[PET-OMat-S (machine-learned potential)] intermetallic SmLaRh2Cu2 (Imm2, no. 44): Voigt–Reuss–Hill shear modulus = 32.27 GPa, VRH-averaged elastic modulus E = 87.76 GPa
[r²SCAN] indium aluminum arsenide In2AlAs3 (Pm, no. 6), +1.2% strain applied along the [100] axis: electron effective mass m* = 0.05 m_0
[PBE+D3] Mg2GePBr3 (P4/mmm, no. 123): cell volume per atom = 24 Å³ per atom
[PBEsol] HgBe3S3Se (P3m1): elastic Debye temperature θD = 376.3 K